Computed values

Cd4Zn3SeS6 (C2), middle pair by HISS -> computed largest energy gap near the Fermi level 2.695 eV, computed ε(lowest unoccupied) − ε(highest occupied) 2.695 eV
Nb4O5 (P4_2/nmc), N_O (site 1 of 2), 2.5% N doping by r²SCAN -> DOS near EF (about ±0.4 eV) 0.305 states/eV per atom
BaZn3P3 (Pm-3n), Mg_Zn, 1/12 substitution by r²SCAN -> energy of substitution -0.32 eV
tetragonal rutile VO2 by HSE03 -> maximum atom-resolved spin moment 1.030 μB
Ba3Ag3AuIn2 (Cm) by r²SCAN -> crystallographic density Dx 7.086 g/cc, average nearest-neighbor distance ⟨dNN⟩ 3.041 Å, a-axis lattice constant 12.20 Å, b-axis lattice constant 4.983 Å, c 9.587 Å, angle β between the conventional lattice vectors a and c 110.9 deg
α-MgAgSb, Te_Sb, 1/8 substitution by HISS -> DOS near EF (about ±0.4 eV) 0.132 states/eV per atom
Cs2PbCl6 (10-10) surface (P-3m1), 12.6 Å slab by GGA-PBEsol -> ionization energy 6.41 eV
ε-In2S3 (11-20) surface, 6.6 Å slab by HSE06 -> surface energy γ 0.42 J/m²
In3NP2 (I-4m2), Fe_In (next to 2 N and 2 P), 1/15 substitution by r²SCAN -> net μ_spin per cell 4.999 μB, maximum atom-resolved spin moment 3.582 μB
SnGeZrF8 (Cm) by HSE06 -> computed energy gap 5.38 eV
ZrFe4Al8 (I4/mmm), neutral Fe-on-Al antisite (12-fold site), 26-atom cell by r²SCAN -> DOS near EF (about ±0.4 eV) 0.426 states/eV per atom, spin polarization near the Fermi level -21.19 %, net μ_spin per cell 16.55 μB, maximum atom-resolved spin moment 2.697 μB
CuMoO4-III (P-1), H_O (next to 1 Mo), 1/16 substitution by GGA-PBEsol (remark: not the ground state; doubtful: two programs disagree under PBEsol) -> DOS near EF (about ±0.4 eV) 0.253 states/eV per atom, spin polarization near the Fermi level -43.19 %, net μ_spin per cell 2.931 μB, maximum atom-resolved spin moment 0.508 μB
Tl3FeCl5 (Fmmm), neutral V_Tl (9-fold site), 36-atom cell, chemical potentials of the pure elements by LDA (remark: doubtful: it includes the strain energy of another functional's geometry) -> formation enthalpy 0.91 eV
1T-NbS2 by HSE06+D3(BJ) -> DOS near EF (about ±0.4 eV) 0.462 states/eV per atom
KReO4 (C2/c), Cs_K, 1/4 substitution by PET-OMat-S (machine-learned potential) -> energy of substitution 0.08 eV
LaCr2Si2C (P4/mmm), neutral O interstitial, 24-atom cell, from the pure elements by AM05 (remark: doubtful: it includes the strain energy of another functional's geometry) -> formation enthalpy -1.65 eV